{"compound": "Zn6S2Se3Te", "space_group": "P3m1", "method": "r2SCAN meta-GGA", "theoretical Eg^dir [eV]": 0.821}
{"compound": "CuRu2P2I2", "space_group": "F-43m", "system": "+0.5% uniaxial strain along [111]", "method": "DFT (PBEsol)", "electronic density of states near the Fermi level (within about 0.4 eV) [states/eV per atom]": 0.443}